{"compound": "PRh2SnSr", "space_group": "P4/nmm", "method": "r²SCAN", "Bader partial charge averaged over Sr sites [e]": 1.39, "Bader partial charge averaged over Rh sites [e]": -0.59, "Bader partial charge averaged over Sn sites [e]": 0.21, "Bader partial charge averaged over P sites [e]": -0.42}
{"compound": "F5LiSe", "space_group": "Cc", "method": "r²SCAN", "Bader partial charge averaged over Li sites [e]": 0.92, "Bader partial charge averaged over Se sites [e]": 2.46, "Bader partial charge averaged over F sites [e]": -0.68}
{"compound": "BiPtZn", "space_group": "F-43m", "method": "r²SCAN", "Bader partial charge averaged over Pt sites [e]": -1.08, "Bader partial charge averaged over Zn sites [e]": 0.52, "Bader partial charge averaged over Bi sites [e]": 0.56}
{"compound": "Br2Te", "space_group": "P1", "method": "r2SCAN+rVV10", "Bader partial charge averaged over Te sites [e]": 0.76, "Bader partial charge averaged over Br sites [e]": -0.38}
{"compound": "Be3CoNi2", "space_group": "Cmmm", "method": "r²SCAN", "Bader partial charge averaged over Co sites [e]": -1.80, "Bader partial charge averaged over Ni sites [e]": -1.45, "Bader partial charge averaged over Be sites [e]": 1.57}
{"compound": "PtSi2Ti2", "space_group": "C2/m", "method": "r²SCAN", "Bader partial charge averaged over Ti sites [e]": 1.37, "Bader partial charge averaged over Pt sites [e]": -2.00, "Bader partial charge averaged over Si sites [e]": -0.37}
{"compound": "InSe4Y8", "space_group": "I4/m", "method": "r2SCAN+rVV10", "Bader partial charge averaged over Y sites [e]": 1.12, "Bader partial charge averaged over In sites [e]": -2.19, "Bader partial charge averaged over Se sites [e]": -1.69}
{"compound": "CuLaOSe", "space_group": "P4/nmm", "method": "r²SCAN", "Bader partial charge averaged over La sites [e]": 2.03, "Bader partial charge averaged over Cu sites [e]": 0.35, "Bader partial charge averaged over O sites [e]": -1.34, "Bader partial charge averaged over Se sites [e]": -1.04}
{"compound": "AlTe3Y", "space_group": "Ama2", "method": "r2SCAN+rVV10", "Bader partial charge averaged over Y sites [e]": 1.86, "Bader partial charge averaged over Al sites [e]": 1.97, "Bader partial charge averaged over Te sites [e]": -1.28}
{"compound": "RhGeSe", "space_group": "P21", "method": "r²SCAN", "Bader partial charge averaged over Rh sites [e]": -0.17, "Bader partial charge averaged over Ge sites [e]": 0.51, "Bader partial charge averaged over Se sites [e]": -0.33}
{"compound": "As2Ba3S7", "space_group": "C2/c", "method": "r2SCAN+rVV10", "Bader partial charge averaged over Ba sites [e]": 1.50, "Bader partial charge averaged over As sites [e]": 0.82, "Bader partial charge averaged over S sites [e]": -0.88}
{"compound": "AlCOSc", "space_group": "R-3m", "method": "r²SCAN", "Bader partial charge averaged over Sc sites [e]": 1.95, "Bader partial charge averaged over Al sites [e]": 2.40, "Bader partial charge averaged over C sites [e]": -2.81, "Bader partial charge averaged over O sites [e]": -1.54}
{"compound": "Cs2Mo3O12Zr", "space_group": "C2/c", "method": "r²SCAN", "Bader partial charge averaged over Cs sites [e]": 0.92, "Bader partial charge averaged over Zr sites [e]": 2.76, "Bader partial charge averaged over Mo sites [e]": 2.72, "Bader partial charge averaged over O sites [e]": -1.06}
{"compound": "C12H19BiCl2N2", "space_group": "P-1", "method": "r2SCAN+rVV10", "Bader partial charge averaged over N sites [e]": -1.10, "Bader partial charge averaged over H sites [e]": 0.04, "Bader partial charge averaged over C sites [e]": 0.10, "Bader partial charge averaged over Bi sites [e]": 1.55, "Bader partial charge averaged over Cl sites [e]": -0.70}
{"compound": "BrLa5Sb3", "space_group": "P63/mcm", "method": "r2SCAN+rVV10", "Bader partial charge averaged over La sites [e]": 1.20, "Bader partial charge averaged over Sb sites [e]": -1.73, "Bader partial charge averaged over Br sites [e]": -0.83}
{"compound": "CaCu2", "space_group": "Imma", "method": "r²SCAN", "Bader partial charge averaged over Ca sites [e]": 1.34, "Bader partial charge averaged over Cu sites [e]": -0.67}
{"compound": "VO(HPO4)·4H2O", "space_group": "P-1", "method": "r2SCAN+U+rVV10", "Bader partial charge averaged over V sites [e]": 2.18, "Bader partial charge averaged over H sites [e]": 0.64, "Bader partial charge averaged over P sites [e]": 3.88, "Bader partial charge averaged over O sites [e]": -1.32}
{"compound": "Ir2RhZn5", "space_group": "I4/mmm", "method": "r²SCAN", "Bader partial charge averaged over Rh sites [e]": -0.51, "Bader partial charge averaged over Ir sites [e]": -0.84, "Bader partial charge averaged over Zn sites [e]": 0.44}
{"compound": "V5W5Mo2", "space_group": "C2/m", "method": "r²SCAN", "Bader partial charge averaged over V sites [e]": 0.70, "Bader partial charge averaged over W sites [e]": -0.60, "Bader partial charge averaged over Mo sites [e]": -0.25}
{"compound": "CuLa2Pt2", "space_group": "Immm", "method": "r²SCAN", "Bader partial charge averaged over La sites [e]": 1.43, "Bader partial charge averaged over Pt sites [e]": -1.32, "Bader partial charge averaged over Cu sites [e]": -0.22}
{"compound": "W13Mn3", "space_group": "Amm2", "method": "r²SCAN", "Bader partial charge averaged over W sites [e]": -0.05, "Bader partial charge averaged over Mn sites [e]": 0.20}
{"compound": "Ba2Ag5Al3", "space_group": "Ibam", "method": "r²SCAN", "Bader partial charge averaged over Ba sites [e]": 1.26, "Bader partial charge averaged over Ag sites [e]": -0.94, "Bader partial charge averaged over Al sites [e]": 0.73}
{"compound": "Y4Bi2TeSe", "space_group": "P2/m", "method": "r2SCAN+rVV10", "Bader partial charge averaged over Y sites [e]": 1.68, "Bader partial charge averaged over Bi sites [e]": -1.77, "Bader partial charge averaged over Te sites [e]": -1.57, "Bader partial charge averaged over Se sites [e]": -1.63}
{"compound": "SSb2Sr4", "space_group": "Cmce", "method": "r2SCAN+rVV10", "Bader partial charge averaged over Sr sites [e]": 1.43, "Bader partial charge averaged over Sb sites [e]": -2.07, "Bader partial charge averaged over S sites [e]": -1.56}